Calculated properties

Si2N2O (Cmc21), vacancy of O, net spin 1 μB at charge -1 and 0 μB at charge -2 by DD-r²SCAN (remark: a lower electronic state was found; such values missed their lab check) -> vertical photoionisation energy for electron release from charge state -2 2.49 eV, E_em^vert (h⁺ capture, initial q = -2) 5.56 eV
Hf on Ti's site in amorphous TiN, mean over sites by DFT (r2SCAN) (remark: not checked against measurements; a learned potential made the glass; sites were chosen for an easy hop of the host's atom) -> defect-pair binding energy with a neighbouring V_Ti (positive: attractive, negative: repulsive) 0.15 eV, barrier to jump into a neighbouring Ti vacancy 1.75 eV, activation energy offset from titanium self-diffusion by vacancy hopping (migration energy difference minus vacancy binding energy) 0.28 eV
OSG network (SiCOH) of composition Si₃₂C₁₆O₄₈H₃₂ whose bridging units are 25% CH₂, reaction Si-C + HF → Si-F + H-C of one molecule with one Si-C bond, at one 1.87 Å bond picked for a low product, with the attacked Si bonded to 2 O and 2 C, and the leaving C to 2 H and 2 Si at angles of 107°, 111° and 116° to the bond, with the molecule beside it, before it reacts by r²SCAN+rVV10 (remark: the glass is a bond-switching model) -> distance of the departing carbon atom from the attacked silicon atom 1.87 angstrom, distance from the molecule-derived F to the attacked Si site 4.02 angstrom, d(F_molecule–H_transferred) 0.96 angstrom, separation between the departing carbon and the hydrogen being transferred 4.65 angstrom
hydroxylated monoclinic HfO2(-111), with 2.3 terminal OH and 2.3 bridging OH per nm², reaction O-H* + HfCp2Cl2 → O-Hf(C5H5)2Cl* + HCl (first ligand exchange), 1.31 nm² cell by r²SCAN+rVV10 (remark: the reference surface relaxed to a lower form; the surface rearranged as it relaxed) -> ΔE_ZPE of the overall reaction, from separated reactants to separated products -0.15 eV
non-crystalline SiO₂ with 4.1 surface OH groups per square nanometer, reaction [C2H3O2]* + Ru(EtCp)(dmpd) → dmpd* + [C2H3O2]Ru(EtCp)* (Ru(EtCp)(dmpd) = (2,4-dimethylpentadienyl)(ethylcyclopentadienyl)ruthenium) at a full inhibitor layer of acetic acid (bound by AcOH + OH* → C2H3O2* + H2O; 3.4 per nm²), 1.45 nm² cell by r²SCAN+rVV10 (remark: not checked against measurements; a higher saddle may lie on the way; from a constrained structure, not a true saddle; one patch of a glass that a learned potential made; the slab has a lower form) -> transition-state level, with the zero of energy at the separated reactants 2.27 eV
the Σ21 (541)[-111] symmetric tilt grain boundary in CsCl-type RuAl by r²SCAN + Landauer transport (remark: this method missed its lab check on pure metals' clean boundaries) -> RA 0.722 fΩ m², mean electron reflectivity 49.6 %, Landauer conductance per unit area 0.6870 ×10¹⁵ S/m²
acetylacetone (enol) adsorbed on bare rutile SnO2(110), coverage 0.78 per nm², intact by r²SCAN+rVV10 (remark: at best metastable, as a reacted form is lower in r2SCAN+rVV10) -> net charge of the adsorbed species by Bader partitioning 0.10 e, vacuum level shift ΔE_vac due to adsorption -1.43 eV
amorphous oxide of Ga and Zn in the atomic ratio 1:5, O atom (bonded to 4 Zn; 3.44 Å from the defect) at interstitial H (charge +1; as a hydroxyl; nearest metals Zn at 2.6 Å, Zn at 2.7 Å, Zn at 2.8 Å, Zn at 3.0 Å and Zn at 3.0 Å) by DFT (r2SCAN) (remark: such values missed their lab check; a learned potential made the glass; includes a lasting rearrangement of the glass) -> nuclear quadrupole coupling constant C_Q of ¹⁷O -1.78 MHz, asymmetry parameter η of the electric field gradient tensor 0.81
Si(100)-(2×1):H with one H per dimer atom, reaction Si-H* + HfCp(OMe)3 → Si-Hf(C5H5)(OMe)2* + MeOH (HfCp(OMe)3 = (cyclopentadienyl)trimethoxohafnium), 1.18 nm² cell, gas at 10 Pa by transition-state theory on optB88-vdW//r²SCAN+rVV10 (remark: r2SCAN+rVV10 missed its lab check on sticking probabilities; with estimated vibrations) -> log k (base 10, k in s⁻¹) for the surface reaction from the adsorbed state at 250 °C -0.4
hydroxylated α-Al2O3(0001), with 5.1 terminal OH and 5.1 bridging OH per nm², reaction O-H* + SiMe3(NMe2) → O-SiMe3* + HNMe2 (first ligand exchange), 1.37 nm² cell by transition-state theory on HSE06-D3(BJ)//r²SCAN+rVV10 (remark: r2SCAN+rVV10 missed its lab check on barriers) -> log10 k (s⁻¹) for barrier crossing from the adsorbed state, 100 °C 2.4, log10 k (s⁻¹) for barrier crossing from the adsorbed state, 200 °C 4.5, log10 k (s⁻¹) for barrier crossing from the adsorbed state, 300 °C 5.9, log10 k (s⁻¹) for barrier crossing from the adsorbed state, 400 °C 6.9
amorphous oxide of In and Zn in the atomic ratio 1:5, Zn atom (bonded to 4 O; 3.85 Å from the defect) at interstitial H (charge -1; as a hydroxyl; nearest metals Zn at 2.3 Å, Zn at 2.4 Å, Zn at 2.4 Å, Zn at 2.5 Å and In at 2.8 Å) by DFT (r2SCAN) (remark: such values missed their lab check; a learned potential made the glass; it may ionize in a larger cell; metals trap two of the electrons, and in HSE06 such forms are almost never as stable as charge +1) -> C_Q (e²qQ/h) of ⁶⁷Zn -20.0 MHz, asymmetry parameter η of the electric field gradient tensor 0.89
amorphous oxide of Ga and Zn in the atomic ratio 1:1, Ga atom (with a share of the trapped electrons; neighbours O at 1.87, 1.90 and 1.94 Å; nearest metal Ga at 2.38 Å; 2.24 Å from the defect) at interstitial H (charge -1; as a hydroxyl; nearest metals Ga at 2.2 Å, Ga at 2.4 Å, Zn at 2.4 Å, Zn at 2.6 Å and Zn at 2.7 Å) by LAK on r²SCAN geometries (remark: such values missed their lab check; a learned potential made the glass; metals trap two of the electrons, and in HSE06 such forms are almost never as stable as charge +1; includes a lasting rearrangement of the glass) -> ⁷¹Ga NMR quadrupolar coupling parameter C_Q -20.7 MHz, asymmetry parameter η of the electric field gradient tensor 0.43
gas-phase reaction GeMe3F → GeMe3 + F by a collision-limit estimate on ωB97M-V//PBE0-D3(BJ) (remark: not checked against measurements) -> upper-limit estimate of log10(k_∞ / s⁻¹) at T = 200 °C -44.4, upper-limit estimate of log10(k_∞ / s⁻¹) at T = 300 °C -33.6, upper-limit estimate of log10(k_∞ / s⁻¹) at T = 400 °C -26.0
clean (100) facet of TiN, ordered monolayer of the phosphonic acid C8H19O3P (R-PO(OH)2 → RPO3H* + ½ H2, R = octyl), 4.48 molecules per nm², 2 per cell by r²SCAN+rVV10 on rev-vdW-DF2 geometries (remark: not checked against measurements) -> grafting energy per molecule from the vapour onto the ungrafted surface (favourable when negative) -4.01 eV, work function of the bare surface 2.78 eV
Cu(111) with adsorbed CH₃CHCH₂ by detailed balance with unit sticking on r²SCAN+rVV10//rev-vdW-DF2 (remark: the same calculation in rev-vdW-DF2 missed its lab check on binding energies) -> base-10 logarithm of the desorption rate constant in s⁻¹ at 200 °C 9.7, base-10 logarithm of the desorption rate constant in s⁻¹ at 300 °C 10.8, base-10 logarithm of the desorption rate constant in s⁻¹ at 400 °C 11.5
Ru2Al3 (I4/mmm), randomly placed Al atoms on Ru sites, 3.0 per 100 lattice sites, or 8% of the Ru sites, atoms at rest, averaged over directions by LDA + Kubo-Greenwood on PBEsol geometries (remark: not checked against measurements; over 15% unsure, as the sampled cells differ) -> electrical resistivity in the T → 0 limit 101 μΩ-cm, ρ_res/c (c = defect concentration) 34 μΩ cm per % of sites
indium gallium zinc oxide InGaZnO₄ (P2/m, no. 10), Ta_Ga defect, Ga and Zn ordered in rows, charge +2 by DFT (r2SCAN) (remark: such values missed their lab check) -> initial-state O 1s core-level shift ΔE_B with respect to the perfect crystal for the atom at 1.8 Å from the defect centre 1.53 eV, oxygen 1s initial-state core-level shift (CLS) in binding energy with respect to the pristine crystal, for the one atom with the lower value among 2 inequivalent types 1.9 Å from the center of the defect 1.26 eV, initial-state ΔE_B(O 1s) w.r.t. perfect crystal (avg. of 2 atoms at r = 1.9 Å from defect center, higher-valued of 2 site types at this r) 1.52 eV, initial-state O 1s core-level shift ΔE_B with respect to the perfect crystal for the atom at 2.1 Å from the defect centre 1.41 eV
amorphous In-Ga-Zn-O (In:Ga:Zn = 1:3:6), Zn atom (bonded to 4 O at 1.92 to 2.02 Å), defect-free, quenched sample 2 by HSE06 on r²SCAN geometries (remark: such values missed their lab check; a learned potential made the glass; the sign means little, as η is near 1) -> C_Q (e²qQ/h) of ⁶⁷Zn -17.5 MHz
interstitial O₂ molecule in amorphous In-Ga-Zn oxide (In:Ga:Zn = 1:1:4), at a site beside a void where it rests at charge 0 as a triplet O2 molecule, with O bonded to no metal, and O bonded to Zn at 2.30 Å by DFT (r2SCAN) (remark: a learned potential made the glass; not checked against measurements, and a related check on crystals missed; one site in one model; includes a lasting rearrangement of the glass) -> correlation energy U including structural relaxation 0.29 eV
B-decorated interface (8.2 B/nm²) between the Al and Al₂ terminations of θ-CuAl₂(110), listed from the bottom up, close-packed rows parallel by LAK + Landauer transport (remark: the same calculation in r2SCAN missed its lab check on sharp joins of pure metals; an idealized interface; may not be converged; a lower structure may exist) -> RA 0.724 fΩ m², mean electron reflectivity 38.9 %, Landauer conductance per unit area 0.5376 ×10¹⁵ S/m²
transition state of the gas-phase reaction Hf(CH3O)(MeCp)2(CH3) + SiH3NHSiH3 → Hf(N(SiH3)2)(CH3O)(MeCp)2 + CH4, singlet path; second reactant: a molecular model of an imide bridge; surface modeled: silicon nitride by ωB97X-D3(BJ) -> magnitude of the imaginary wavenumber 1306 cm⁻¹, additional inter-reactant Hf–Si bond distance 3.21 angstrom, MBO(Hf–Si) for the additional bond between reactants 1 and 2 0.13, additional inter-reactant Hf–H bond distance 2.04 angstrom, MBO(Hf–H) for the additional bond between reactants 1 and 2 0.24, additional inter-reactant O–Si bond distance 2.05 angstrom
gas-phase reaction Zn(SiCl3)Cl → ZnCl + SiCl3 by a collision-limit estimate on CCSD(T)//PBE0-D3(BJ) (remark: not checked against measurements) -> upper-limit estimate of log10(k_∞ / s⁻¹) at T = 200 °C -15.3, upper-limit estimate of log10(k_∞ / s⁻¹) at T = 300 °C -9.4, upper-limit estimate of log10(k_∞ / s⁻¹) at T = 400 °C -5.2
β-Si₃N₄(0001) with 6.0 NH₂/nm² and 6.0 NH/nm², band of the Si-N stretch of NH2 bonded to Si (mixed with the motion of the slab's own bonds; 2 modes per cell) at the reacting site before the step N-H* + SiMe3(NMe2) → N-SiMe2(NMe2)* + CH4, 1.5 nm² cell by rev-vdW-DF2 (remark: not checked against measurements) -> IR intensity per cell with the field normal to the surface 40 km/mol
adlayer of CoCp on Co/Si-terminated CoSi2(110), 1.21 nm² cell by r²SCAN+rVV10//rev-vdW-DF2 (remark: not checked against measurements; the program warned about an electronic state) -> mean formation energy per adsorbate at 4.9 per nm², against Co(s), CH₄(g) and H₂(g) 6.32 eV